First-principles data

ordered Hf0.6Zr0.4Se2, vanadium incorporated on the Zr sublattice in a sheet, substituted fraction x = 1/4 by PBEsol+SOC (remark: doubtful: the moment doesn't fit the electron count, so bands are partly filled on this k-mesh) → total magnetic moment per cell 1.584 Bohr magnetons, largest local magnetic moment (spin contribution) 1.534 Bohr magnetons, largest single-atom μ_orb (magnitude) 0.057 Bohr magnetons